Within DFT (r2SCAN), Ba3PdSn2O9 in P-3m1 is found to have a Fröhlich α (electrons) of 1.09, an electron polaron binding energy of 60 meV, an electron effective mass including polaronic renormalisation of 0.57 m0 and an average LO phonon energy of 55 meV.
Within DFT (r2SCAN), TaNbMn2 in P4/mmm is found to have an electron-phonon coupling parameter λ_ep of 0.13, a Σλ_ν/λ for the three lowest phonon branches (ν = 1–3) of 26 %, a SC transition temperature (Tc) of 0.00 K, a T_c (anisotropic) of 0.00 K, a phonon-enhanced Sommerfeld coefficient of 2.7 mJ/(K² mol of formula units) and a total DOS at the Fermi level (both spins) of 0.26 per eV per atom.